First-principles data

Co24TaSe50 [P-3m1]
functional: r2SCAN+rVV10
volume: 18.1 Å³ per atom

NaSb3O8 [P21/c]
functional: r2SCAN meta-GGA
volume: 11.9 Å³ per atom